compound	system	functional	remark	result
formation of the CH3CCl2⁺/Cl⁻ ion pair in electron collisions with free CH3CCl3 molecules	parent molecule: 1,1,1-trichloroethane	r2SCAN-D4//ωB97X-D3(BJ)	not checked against measurements	0 K thermochemical threshold energy 7.03 eV
amorphous SiOCN with 11 at.% H (Si40O40N18C10H14 model)	one He atom, site: bottleneck of one cell, ring atoms: 9 Si, 1 C, 3 N, 5 O, center to nearest atom of undisturbed glass: 2.14 Å, closest contact: He–H 2.19 Å	r2SCAN+rVV10	not checked against measurements; the glass is a bond-switching model	Ea for permeation (highest transition state on the easiest route through the glass vs. the free gas) 0.29 eV; activation energy for diffusion, from the most stable site to the top of the easiest path through the glass 0.33 eV; zero-point energy (ZPE) correction to the energy barrier for permeation 0.04 eV